V5NbHf2S12 [No. 1], +2.4% biaxial strain in the (001) plane by GGA-PBEsol -> mean atomic volume 19.4 Å³ per atom
ordered As2Se1.5Te1.5 [No. 8] by PET-OMat-S+D3(BJ) (machine-learned potential) -> incompressibility 42 GPa
RbTlIn2Cl4 [P2/m] by r²SCAN (remark: without LO-TO splitting) -> highest Γ-point phonon frequency 148 cm⁻¹
LiNiAl2 [Fm-3m] by HSE -> electronic density of states near the Fermi level (within about 0.2 eV) 0.199 states/eV per atom, Fermi-surface average of vF 11.68 10⁵ m/s